crystal  symmetry  functional  result
tetragonal Pt₃RuY₄  P4/mmm  HSE  theoretical band-gap energy 0.00 eV
orthorhombic PbTe₂  Pnnm  rev-vdW-DF2  enthalpy of formation -0.17 eV per atom